r²SCAN run on Ca2Rh5Ge4 (Fmmm) finished: cell volume per atom = 18 Å³ per atom
r²SCAN run on V2RhPd (P4/mmm) finished: cell volume per atom = 14 Å³ per atom
r²SCAN+U shifted to the HSE06 gap run on MoCsP2O7 (No. 14) finished: n_∞ = 1.72, high-frequency relative permittivity = 2.97, real part of the complex refractive index at 589 nm = 1.75, Δn(λ → ∞) = 0.021, double refraction for 589 nm light = 0.024, reciprocal dispersive power = 43
HSE06 run on C3H6N14O2 (No. 2) finished: calculated direct gap E_g^dir = 4.64 eV, calculated fundamental gap including spin–orbit effects = 4.59 eV
r²SCAN run on CoSn (C2/m) finished: Co 3d partial density of states at the Fermi level per eV per Co atom = 0.63, Sn 5s partial density of states at the Fermi level per eV per Sn atom = 0.024, Sn 5p partial density of states at the Fermi level per eV per Sn atom = 0.18
r²SCAN run on PuYRb2O6 (No. 225) finished: magnitude of the Pu spin magnetic moment with spin-orbit coupling = 1.09 μB
r²SCAN run on M'-fergusonite TaEuO4 finished: largest sphere-integrated spin magnetisation = 5.94 μB
r²SCAN run on CsBiSe2O8 (No. 148) finished: m_e* in the ab plane = 0.58 mₑ, effective electron mass in the c direction = 1.2 mₑ
r²SCAN run on RhLuPo (No. 216) finished: absorption cross section per unit volume of a small sphere in water from 400 to 700 nm = 9.3 μm²/μm³, absorption cross section per unit volume of a small sphere in water from 700 to 1350 nm = 3.2 μm²/μm³
r²SCAN+rVV10 run on C12H17NOZn (No. 2) finished: electron m* at 4° relative to [1−10] = 2.5 mₑ, electron effective mass in a direction tilted 19 degrees from the c axis = 12 mₑ, electron m* at 15° relative to [11−1] = 17 mₑ
r²SCAN run on Eu(OH)2·H2O (No. 11), Mössbauer hyperfine parameters of 151Eu finished: Eu IS vs. EuF3 = -13.7 mm/s, eQV_zz(Eu) = 2.86 mm/s, Eu-site V_zz = 2.28 ×10²¹ V/m², Eu-site field-gradient asymmetry parameter = 0.48
r²SCAN run on AlPtScSi (No. 36) finished: D(E_F) with spin-orbit interaction = 0.25 per eV per atom, cohesive energy E_c including the spin-orbit interaction = 5.32 eV/atom
r²SCAN run on K3SeBrF6 (No. 127) finished: m_e* in the ab plane = 7.2 mₑ, effective electron mass in the c direction = 1.3 mₑ
r²SCAN+rVV10 run on PbHF5 (No. 15) finished: electron effective mass = 0.73 mₑ
r²SCAN+rVV10 run on Sr4GeP4 (P-43n) finished: energy spacing of the two uppermost valence bands = 0.00 eV
r²SCAN run on BiGaO3 (P4mm) finished: energy spacing of the two uppermost valence bands = 1.12 eV
HSE06 run on AlNaF4 (No. 14) finished: calculated direct gap E_g^dir = 9.40 eV, calculated fundamental gap including spin–orbit effects = 9.40 eV
r²SCAN+rVV10 run on Ba2Zn2SnAs4 (C2/m) finished: compression modulus = 54 GPa
HSE06 run on InScFr2F6 (No. 225) finished: calculated direct gap E_g^dir = 5.29 eV, calculated fundamental gap including spin–orbit effects = 5.00 eV, calculated direct gap E_g,dir with spin-orbit coupling included = 5.26 eV
r²SCAN run on Mg4Sc (No. 139) finished: ε_1 at 633 nm = -16, imaginary part of the dielectric constant at a wavelength of 633 nm = 23
r²SCAN run on Ga4PdCa (No. 63) finished: interband ε_2 at 3 eV = 12, interband ε_2 at 5 eV = 5.4
r²SCAN run on InHfSbO6 (P-31c) finished: m_h* (ab plane) = 12 mₑ, m_h* along c = 2.1 mₑ
r²SCAN run on AlZnTi (No. 74) finished: Zn–Zn nearest-neighbor distance = 2.48 Å, shortest Zn–Al bond length = 2.53 Å, shortest Ti–Al bond length = 2.94 Å
r²SCAN run on Au6Pd5Zr (No. 65) finished: R(450 nm) = 59 %, R(550 nm) = 57 %, R(633 nm) = 58 %, R(650 nm) = 58 %